Calculated properties

At the r2SCAN+rVV10 level, Ag₂GeS₃ (Cmc2₁, orthorhombic) shows a rigidity modulus of 13 GPa and a modulus of elasticity of 36 GPa. At the r2SCAN level, Dy2Y2Ir3 (R-3m) shows a formation energy of -0.90 eV atom⁻¹. At the r2SCAN level, the (10-13) surface of TaVB4 (P6/mmm) shows a specific surface energy of 2.34 J/m2. At the r2SCAN level, the (0 0 1) face of O₆RaSrTi₂ (P4/mmm, tetragonal) shows a valence band maximum below the vacuum level of 3.32 eV. According to HSE06, Au₂O₃Sn (P2₁2₁2₁, orthorhombic) has a theoretical smallest direct gap of 1.46 eV, a ρ of 9.34 g/cm³ and an E_compound − E_competing phases of 439 meV per atom. Experimentally, In0.75Ga0.25As (alloy, F-43m) has a thermal conductivity of 0.08 W/(cm K) (polycrystal, 300 K). According to r2SCAN+rVV10, luzonite-type In₀.₇₅Ga₀.₂₅As (P-43m, cubic) has a r2SCAN phonon thermal conductivity in the a direction at 300 K from Boltzmann transport theory of 18.07 W/m-K, a κ_ph(300 K) parallel to b from the Peierls–Boltzmann equation at the r²SCAN level of 18.07 W/m-K, a c-axis lattice thermal conductivity at 300 K from the Boltzmann transport equation with r2SCAN of 18.07 W/m-K, a phonon MFP at 50% of cumulative κ_L at 300 K from the Boltzmann transport equation with r2SCAN of 286.1 nm, a r2SCAN-BTE orientationally averaged lattice thermal conductivity at 300 K in the isotopically pure limit of 18.11 W/m-K and a 4ph scattering rate Γ_4ph normalised by the total rate for heat-carrying modes at 300 K (BTE with r2SCAN force constants) of 15.4 %. According to r2SCAN, Te₄TlY₅ (I4/m, tetragonal) has a net magnetic moment μ of 0.00 μ_B/atom. At the Boltzmann equation in r2SCAN level, gamma-NOTa shows a ratio of coherence conductivity κ_c to total lattice thermal conductivity κ_L at 300 K (BTE with the r2SCAN functional) of 4.31 %, a lattice thermal conductivity anisotropy ratio κ_max/κ_min at 300 K (BTE, r2SCAN) of 1.84, a minimum over directions of the r2SCAN lattice thermal conductivity (LTC) at 300 K of 6.68 W/m-K, a ⟨Γ/ω⟩ (phonon BTE, r2SCAN, 300 K) of 1.92 % and a mean κ_lat at T = 300 K obtained by solving the phonon Boltzmann equation with r2SCAN force constants of 8.63 W/m-K.